First-principles data

PbZrO<sub>3</sub> in R-3 / GGA-PBEsol (remark: doubtful: it relaxed to a cell whose proportions differ from the given one's by over 8%) / effective mass of electrons: 0.95 m_0
HfSeHBr in R3m / MACE-MPA-0+D3(BJ) (machine-learned potential) / c<sub>44</sub>: 10.36 GPa / isotropic Poisson ratio (VRH): 0.270
Sr3InO in Pm-3m / r²SCAN / computed electronic band gap: 0.00 eV
La<sub>4</sub>NP<sub>2</sub>Sb in Cmcm / MACE-MPA-0 (machine-learned potential) / θ<sub>D</sub> from the mean sound velocity: 264.1 K